Calculated properties

- Hf₅Al₂C₃ [R3̄m, No. 166], -3.6% biaxial strain in the (0001) plane, other dimensions held: SevenNet-0 (machine-learned potential) total energy per atom referenced to zero strain 45.01 meV/atom, mean in-plane stress (negative in compression) -13.43 GPa
- Pb₆SSe₃Te₂ [Pm, No. 6]: PET-OMAD-S (machine-learned potential) (remark: without LO-TO splitting) highest phonon wavenumber at q = 0 (without LO–TO splitting) 164 cm-1